Calculated properties

the study of doping limits (r²SCAN+rVV10, against HSE06's band edges) predicts that rhombohedral Ba2ClP (R-3m) has a p-type pinning level E_pin − E_VBM of 0.81 eV, an n-type Fermi-level limit below E_C of -0.69 eV and a larger of the n-type and p-type doping limits of 0.81 eV. DFT-r2SCAN predicts that the (112) surface of PdPtSi (Pnma) has a vacuum work function of 5.09 eV. r²SCAN+rVV10 gives RbSb4O6I (P6/mmm) a magnetic moment per atom of 0.00 μ_B/atom. DFT-r2SCAN gives BaNi2Ge2 (I4/mmm) a calculated density of 6.54 g/cm3, a formation energy with respect to competing phases of 32 meV atom⁻¹, an energy of cohesion of 4.31 eV/atom and a total DOS at the Fermi energy of 0.52 per eV per atom. a learned potential predicts that monoclinic barium beryllium sulfide BaBeS2 (P21/c) has an energy above this crystal of the lowest-lying other polymorph found in a search (ML potential only, both structures optimized) of -5 meV atom⁻¹. VASP (PBEsol) gives GaSb, doped with 10^20.68 cm⁻³ Be, grown at 700 °C with anion share 0.92 a log10 p (cm^-3) of 20.68. HSE06 defect energies with mass action gives niobium-doped WSe2 with a dopant concentration of 10^19.5 cm⁻³, annealed at 425 °C after growth at 1000 °C, an anion share of 0.3 and a hydrogen partial pressure of 10^−3.5 bar (remark: an upper limit) a base-10 logarithm of the compensating charge per cubic centimeter of 12. DFT-r2SCAN predicts that an interstitial H atom (H_i) in tetragonal gadolinium nickel arsenide GdNi4As2 (P42/mnm) has a binding energy for single-H insertion of 0.05 eV, a ΔV on adding one H atom of 3.7 Å3 and a change in total magnetic moment of the cell on adding one H atom of 0.00 μ_B. DFT-r2SCAN predicts that monoclinic O6SY2 (C2/c) has an enthalpy of formation of -2.95 eV/atom. TASK predicts that orthorhombic sodium lutetium tin oxide NaLuSnO4 (Pnma) has a calculated E_g^dir − E_g (TASK) of 0.00 eV. DFT-r2SCAN predicts that cubic La2LuMg intermetallic (Fm-3m) has a magnetic moment per atom of 0.00 μ_B/atom. DFT-PBEsol predicts that 2H-CuScO2 (P63/mmc) has an enthalpy of formation of -2.41 eV/atom. DFT-HSE06 predicts that rhombohedral B2O6PbTi (R-3) has a calculated VBM–CBM gap of 3.93 eV. Quantum ESPRESSO (PBE, equivalent core) gives the F–Si(O)(O)–S–Si–OH dimer under −0.5% strain a Si 2p CLS (right atom) of 1.44 eV. DFT-r2SCAN predicts that Pb2Al2O5 (Ima2) has an enthalpy of formation of -2.24 eV/atom. r²SCAN+rVV10 gives rhombohedral BSe (R3m) a calculated offset of the lowest direct gap above the band gap E_g in a free-standing single layer of 0.63 eV, a single-layer E_vac − E_VBM (E_vac − E_F for a metal) of 5.88 eV, a vacuum level difference across the freestanding monolayer of 0.00 eV, a calculated bandgap difference ΔE_g (isolated layer minus bulk crystal) of 0.93 eV and a net magnetic moment per unit area of a freestanding monolayer of 0 μB per nm².